Computed values

Compound; Case; Functional; Remark; Ionisation energy [eV]
Al2SeS; nanosheet; r²SCAN; -; 6.20
SnCdSe2; nanosheet; r²SCAN; doubtful; 5.71
AuAlSe2; sheet, +0.75% biaxial strain in its plane; rSCAN; doubtful; 5.59
molybdenum diselenide (MoSe2); nanosheet; GGA-PBE; -; 5.32
GeP; sheet; HSE06@PBE; -; 5.96
WMoS3Se; sheet, +1.6% uniaxial strain in its plane, at right angles to a shortest lattice vector, other dimensions held; DFT-LDA; doubtful; 6.07
BiSbSeTe2; nanosheet, -3% biaxial strain in its plane; r2SCAN+D3(BJ); doubtful; 5.01
Ga4SeS3; nanosheet, -1.6% uniaxial strain in its plane, at right angles to a shortest lattice vector; r2SCAN+D3(BJ); doubtful; 6.46